First-principles data

When the electron-induced dipolar dissociation of gaseous SnFCl3 into Cl⁻ and SnFCl2⁺ is calculated with PBE0-D3(BJ)//ωB97X-D3(BJ) (remark: not checked against measurements), the thermochemical threshold at 0 K is 9.04 eV. We ran ωB97M-V//ωB97X-D3(BJ) on the gas-phase ion-pair formation e⁻ + IrCl2 → IrCl⁺ + Cl⁻ + e⁻ (remark: not checked against measurements) and found that its thermochemical threshold at 0 K is 9.36 eV. We ran PBE0-D3(BJ)//ωB97X-D3(BJ) on the gas-phase DEA reaction RhO2 + e⁻ → RhO⁻ + O (remark: not checked against measurements) and found that its thermochemical threshold at 0 K is 2.61 eV. When the gas-phase dissociative ionization e⁻ + BCl2(dmp) → BCl2 + dmp⁺ (rearranged) + 2 e⁻ (dmp: 3-dimethylaminopropyl) is calculated with B2GP-PLYP-D3(BJ)//ωB97X-D3(BJ) (remark: not checked against measurements), the thermochemical threshold at 0 K is 10.25 eV. When the electron-induced dipolar dissociation of gaseous TeH(NCO) into H⁻ and Te(NCO)⁺ is calculated with PBE0-D3(BJ)//ωB97X-D3(BJ) (remark: not checked against measurements), the thermochemical threshold at 0 K is 10.59 eV. When the gas-phase ion-pair formation e⁻ + AlH2Ph → AlHPh⁺ + H⁻ + e⁻ is calculated with r²SCAN-D4//ωB97X-D3(BJ) (remark: not checked against measurements), the thermochemical threshold at 0 K is 9.36 eV. We ran PBE0-D3(BJ)//ωB97X-D3(BJ) on the gas-phase dissociative electron attachment e⁻ + SiPh(OMe)3 → Si(OMe)3 + Ph⁻ (remark: not checked against measurements) and found that its thermochemical threshold at 0 K is 3.49 eV. We ran ωB97M-V//ωB97X-D3(BJ) on the gas-phase dissociative ionization e⁻ + ZnEt(nPr) → ZnEt⁺ + nPr + 2 e⁻ (remark: not checked against measurements) and found that its thermochemical threshold at 0 K is 9.83 eV. When the gas-phase dissociative electron attachment e⁻ + FeO(OH)2 → Fe(OH)2 + O⁻ is calculated with B2GP-PLYP-D3(BJ)//ωB97X-D3(BJ) (remark: not checked against measurements; the double hybrid and the other functionals disagree; spin-contaminated), the thermochemical threshold at 0 K is 0.41 eV. When the gas-phase dissociative ionization e⁻ + GaMe2(OSiMe3) → GaMe(OSiMe3)⁺ + CH3 + 2 e⁻ is calculated with B2GP-PLYP-D3(BJ)//ωB97X-D3(BJ) (remark: not checked against measurements), the thermochemical threshold at 0 K is 9.38 eV. When the gas-phase ion-pair formation e⁻ + BMe3(NCMe) → BMe2(NCMe)⁺ + CH3⁻ + e⁻ (NCMe: acetonitrile) is calculated with CCSD(T)//ωB97X-D3(BJ) (remark: not checked against measurements), the thermochemical threshold at 0 K is 8.42 eV. When the dissociation of an isolated SnOF2 molecule into SnOF and F⁻ upon capture of a free electron is calculated with B2GP-PLYP-D3(BJ)//ωB97X-D3(BJ) (remark: not checked against measurements), the thermochemical threshold at 0 K is 0.38 eV. We ran CCSD(T)//ωB97X-D3(BJ) on the gas-phase ion-pair formation e⁻ + nHexNH2 → NH2CH2CH2CH2CH2⁺ (rearranged) + C2H5⁻ + e⁻ (parent molecule: hexylamine) (remark: not checked against measurements) and found that its thermochemical threshold at 0 K is 9.15 eV. When the gas-phase DEA channel SnH2(OH2) + e⁻ → SnH(OH2)⁻ (as loosely bound fragments) + H is calculated with CCSD(T)//ωB97X-D3(BJ) (remark: not checked against measurements), the thermochemical threshold at 0 K is 1.50 eV. We ran CCSD(T)//ωB97X-D3(BJ) on gas-phase dissociative attachment (e + TiCl3(OSiH3) → SiH3O + TiCl3⁻) (remark: not checked against measurements; a large triples correction) and found that its thermochemical threshold at 0 K is 3.02 eV. We ran B2GP-PLYP-D3(BJ)//ωB97X-D3(BJ) on the dipolar dissociation (DD) channel e⁻ + Zr(SiCl3)Cl3 → [SiCl3]⁻ + [ZrCl3]⁺ + e⁻ (gas phase) (remark: not checked against measurements) and found that its thermochemical threshold at 0 K is 7.56 eV. When the gas-phase dissociative electron attachment e⁻ + In(CH2SiMe3)Cl2 → In(CH2SiMe3)Cl⁻ + Cl is calculated with r²SCAN-D4//ωB97X-D3(BJ) (remark: not checked against measurements), the thermochemical threshold at 0 K is 1.69 eV. We ran r²SCAN-D4//ωB97X-D3(BJ) on the gas-phase ion-pair formation e⁻ + YF3 → YF2⁺ + F⁻ + e⁻ (remark: not checked against measurements) and found that its thermochemical threshold at 0 K is 9.77 eV. When the gas-phase dissociative ionization e⁻ + RhBr(CO) → Rh(CO) + Br⁺ + 2 e⁻ is calculated with B2GP-PLYP-D3(BJ)//ωB97X-D3(BJ) (remark: not checked against measurements), the thermochemical threshold at 0 K is 14.33 eV. When the gas-phase dissociative ionization e⁻ + TeHMe → TeH + CH3⁺ + 2 e⁻ is calculated with B2GP-PLYP-D3(BJ)//ωB97X-D3(BJ) (remark: not checked against measurements), the thermochemical threshold at 0 K is 11.91 eV. We ran r²SCAN-D4//ωB97X-D3(BJ) on the dissociative (e,2e) reaction of gas-phase AlH3(NH3) leading to neutral AlH2(NH3) and the H⁺ ion (remark: not checked against measurements) and found that its thermochemical threshold at 0 K is 17.17 eV. We ran r²SCAN-D4//ωB97X-D3(BJ) on the dipolar dissociation (DD) channel e⁻ + SnF2(OH) → [OH]⁻ + [SnF2]⁺ + e⁻ (gas phase) (remark: not checked against measurements) and found that its thermochemical threshold at 0 K is 10.99 eV. When the gas-phase ion-pair formation e⁻ + SnH3(NEt2) → SnH2(NEt2)⁺ + H⁻ + e⁻ is calculated with B2GP-PLYP-D3(BJ)//ωB97X-D3(BJ) (remark: not checked against measurements), the thermochemical threshold at 0 K is 8.82 eV. When the formation of the CH2I⁺/CF3⁻ ion pair in electron collisions with free CF3CH2I molecules (parent molecule: 1,1,1-trifluoro-2-iodoethane) is calculated with CCSD(T)//ωB97X-D3(BJ) (remark: not checked against measurements), the thermochemical threshold at 0 K is 10.62 eV. When the electron-induced dipolar dissociation of gaseous GeHCl into H⁻ and GeCl⁺ is calculated with ωB97M-V//ωB97X-D3(BJ) (remark: not checked against measurements), the thermochemical threshold at 0 K is 9.32 eV. When the gas-phase dissociative electron attachment e⁻ + nPr → C2H5⁻ + CH2 (parent molecule: propyl radical) is calculated with r²SCAN-D4//ωB97X-D3(BJ) (remark: not checked against measurements), the thermochemical threshold at 0 K is 4.37 eV. We ran B2GP-PLYP-D3(BJ)//ωB97X-D3(BJ) on the gas-phase dissociative ionization e⁻ + Ir(acac)(C2H4) → Ir(C2H4) + acac⁺ (rearranged) + 2 e⁻ (acac: acetylacetonato) (remark: not checked against measurements) and found that its thermochemical threshold at 0 K is 12.11 eV. We ran r²SCAN-D4//ωB97X-D3(BJ) on the gas-phase ion-pair formation e⁻ + Mg(OH)(OtBu) → Mg(OtBu)⁺ (rearranged) + OH⁻ + e⁻ (remark: not checked against measurements) and found that its thermochemical threshold at 0 K is 9.90 eV. When the gas-phase ion-pair formation e⁻ + AlF3(OMe2) → AlF3⁻ + Me2O⁺ + e⁻ is calculated with ωB97M-V//ωB97X-D3(BJ) (remark: not checked against measurements), the thermochemical threshold at 0 K is 10.42 eV. We ran PBE0-D3(BJ)//ωB97X-D3(BJ) on the gas-phase reaction e + Rh(NH2)(OAc)2 → NH2⁺ + Rh(OAc)2 + 2e (remark: not checked against measurements) and found that its thermochemical threshold at 0 K is 12.91 eV. When the gas-phase ion-pair formation e⁻ + BF3(PMe3) → BF3⁻ + PMe3⁺ + e⁻ is calculated with ωB97M-V//ωB97X-D3(BJ) (remark: not checked against measurements), the thermochemical threshold at 0 K is 9.02 eV. We ran r²SCAN-D4//ωB97X-D3(BJ) on the gas-phase DEA reaction IrO2I + e⁻ → IrOI⁻ + O (remark: not checked against measurements; a ground state's spin is unsure) and found that its thermochemical threshold at 0 K is 2.90 eV.